Formula & Space group & System & Method & Remark & Result & measured \\
\hline
PbFBr & No. 12 & - & rev-vdW-DF2 & doubtful & hole mass (harmonic mean over directions) 1.324 m_e & - \\
Be$_3$ZnTe$_3$S & No. 44 & Cm order with 42% unlike pairs & DFT (PBEsol) & - & hole mass (harmonic mean over directions) 0.298 m_e; energy relative to the R3m order 5.546 meV/atom & - \\
HP1-SiS2 & P21/c & -1.2% uniaxial strain along [001] & r2SCAN+D3(BJ) & - & hole mass (harmonic mean over directions) 1.417 m_e; energy relative to the unstrained cell 0.612 meV/atom; uniaxial stress, positive in tension -0.672 GPa & - \\
NaRbLa$_2$O$_4$ & No. 187 & - & LDA (VWN) & doubtful & hole mass (harmonic mean over directions) 1.709 m_e & - \\
C7H5NO5 & P-1 & +1.5% biaxial strain in the (001) plane & r2SCAN+D3(BJ)-ATM & - & hole mass (harmonic mean over directions) 5.322 m_e & - \\
CsBrF$_6$ & No. 166 & - & PBEsol+D3(BJ) & doubtful & hole mass (harmonic mean over directions) 5.072 m_e & - \\
Ta2O5 & C2/m & - & rVV10 & doubtful & hole mass (harmonic mean over directions) 2.157 m_e & - \\
Cu$_2$InAlO$_4$ & No. 10 & +0.5% biaxial strain in the (100) plane & r2SCAN+D4 & doubtful & hole mass (harmonic mean over directions) 1.190 m_e & - \\
SrTeO$_3$ & No. 14 & - & DFT (r2SCAN) & doubtful & hole mass (harmonic mean over directions) 4.414 m_e & - \\
BeHg$_3$S$_4$ & No. 215 & at 0.5 GPa & DFT (PBEsol) & - & hole mass (harmonic mean over directions) 0.869 m_e; median energy of the optical transitions 3.983 eV & - \\
C$_4$H$_4$FN$_3$O & No. 14 & at 2 GPa & r2SCAN+D3(BJ) & - & hole mass (harmonic mean over directions) 2.820 m_e & - \\
CTe$_2$ & No. 136 & - & rVV10 & doubtful: two programs disagree under rVV10 & hole mass (harmonic mean over directions) 0.887 m_e & - \\
Al$_6$As$_5$Sb & No. 6 & - & mBJ & - & hole mass (harmonic mean over directions) 0.330 m_e; median energy of the optical transitions 4.765 eV & - \\
MgGa$_2$Se$_2$S$_2$ & No. 5 & - & MS2 & doubtful & hole mass (harmonic mean over directions) 0.605 m_e & - \\
LiMgAsO$_4$ & No. 82 & - & DFT (r2SCAN) & doubtful & hole mass (harmonic mean over directions) 4.315 m_e & - \\
calcite-type FeBO3 & R-3c & - & DFT (PBEsol) & - & hole mass (harmonic mean over directions) 0.860 m_e; largest spin moment on one atom 3.805 μB & ordered moment = 4.7 μB (for Fe, 77 K) \\